Computed values

Compound; Symmetry; System; Method; Remark; Result
the gas-phase reaction Se(SiMe3)2 + H2O → Se(SiMe3)(OH) + SiHMe3; -; -; ωB97M-V//PBE0-D3(BJ); "not checked against measurements; the barrier from the reactants' complex may be much higher"; "apparent enthalpy barrier of the single step at 298 K, relative to infinitely separated reactants 400.1 kJ mol⁻¹; Gibbs free energy of activation at 298 K and 1 bar (one step, relative to separated reactants) 437 kJ mol⁻¹; Gibbs free energy of activation at 500 K and 1 bar (one step, relative to separated reactants) 465 kJ mol⁻¹; Gibbs free energy of activation at 700 K and 1 bar (one step, relative to separated reactants) 493 kJ mol⁻¹"
a-SiO2 with OH coverage of 4.1 nm⁻²; -; "C atom (in C3H9HfNO; bonded to 3 H and C) of the adsorbed product of the step (O)2Hf(NEtMe)2* + H2O → (O)2Hf(NEtMe)(OH)* + HNEtMe (earlier: Hf(NEtMe)4 binds at O-H and loses NEtMe as HNEtMe, then the grafted group loses NEtMe as HNEtMe to another O-H), adsorbed at an areal density of 0.69/nm²"; PBEsol ΔSCF on r2SCAN+rVV10 geometries; "not checked against measurements; one small patch, and a learned potential made the glass; the surface is metastable, as it has a lower form; the product may have lower forms"; carbon 1s core-electron binding energy shift (ΔCEBE) from the C site with 3 H and one C as bonded neighbours in an isolated TEMAH molecule -0.15 eV
Ca-Zr co-doped h-BN-like AlN (12.5% Ca, 12.5% Zr of cation sites), constrained to be planar; -; fully relaxed Al36Ca6Zr6N48 supercell, one special quasi-random structure; LDA; not checked against measurements; "a-axis length 3.411 angstrom; lattice parameter c 4.311 angstrom"
pristine (111) face of Cu2O; -; ordered monolayer of the thiol C11H25NS (R-SH → RS* + H*, R = 11-aminoundecyl, H* on a surface anion), areal density 4.84 nm⁻², 3-molecule supercell; optB88-vdW on rev-vdW-DF2 geometries; "this kind of calculation missed its lab check; such changes were mostly too negative; a non-stoichiometric surface may be more stable; the molecules pull a cation off the surface, and may etch it"; ΔΦ (vacuum level shift, no band bending) -1.59 eV
amorphous InGaZnO4 (cooled at 3 K/ps); -; "Ga atom (neighbours O at 1.82, 1.82, 1.84 and 1.87 Å; nearest metal Zn at 2.99 Å), defect-free, quenched sample 5"; LAK ΔSCF on r2SCAN geometries; "not checked against measurements; a learned potential made the glass"; Ga 2p XPS binding energy shift vs. the mean over Ga atoms in the defect-free film -0.54 eV
Al2O3; R-3c; corundum lattice, equal triaxial tensile stress; r²SCAN; -; "lowest phonon frequency at 6% mean linear strain (small-supercell wavevectors, translational modes excluded, negative if imaginary) 4.49 THz; lowest phonon frequency at 8% mean linear strain (small-supercell wavevectors, translational modes excluded, negative if imaginary) 3.26 THz"
the gas-phase reaction Zr(NiPr2)(OMe)3 → Zr(NHiPr)(OMe)3 + propene; -; -; transition-state theory on r2SCAN-D4//PBE0-D3(BJ); not checked against measurements; "log10 of the high-pressure-limit unimolecular rate constant k∞ in s⁻¹ at 200 °C -16.5; log10 of the high-pressure-limit unimolecular rate constant k∞ in s⁻¹ at 300 °C -11.4; log10 of the high-pressure-limit unimolecular rate constant k∞ in s⁻¹ at 400 °C -7.8"
C11b MoSi2 bicrystal with Cu-for-Mo substitution at its (112)[1-10] symmetric tilt boundary; -; number of solute atoms per unit GB area = 2.44 nm⁻²; r²SCAN; -; "min. Cu-Si interatomic distance, d_min 2.44 angstrom; min. Cu-Mo interatomic distance, d_min 2.99 angstrom; Cu solute Bader net charge -0.10 e; Δδn (normal expansion, relative to clean GB) 0.00 angstrom"